Computed values

isolated neutral I–Au atom pair, most stable electronic state found within the spin-unrestricted approach
functional: scalar-relativistic r2SCAN
expectation value of S² (0.4 Å apart): 2.01
expectation value of S² (0.45 Å apart): 2.00
expectation value of S² (0.5 Å apart): 2.01
expectation value of S² (0.6 Å apart): 6.01
expectation value of S² (0.7 Å apart): 1.01
expectation value of S² (0.8 Å apart): 2.01